LAK on r²SCAN geometries run on amorphous-phase InGaZnO4, O atom (neighbours Zn at 1.91 Å (which has 4 O), Zn at 2.01 Å (5 O), In at 2.18 Å (5 O), In at 2.32 Å (6 O); 1.87 Å from the defect) at an O vacancy holding one H (charge +1; as H on metal; the missing O was bonded to 1 In, 1 Ga and 1 Zn; nearest metals In at 1.9 Å, Ga at 2.3 Å, Zn at 2.4 Å, In at 2.8 Å and In at 3.4 Å) (remark: such values missed their lab check; a learned potential made the glass) finished: C_Q(¹⁷O) = 2.14 MHz, η (EFG) = 0.39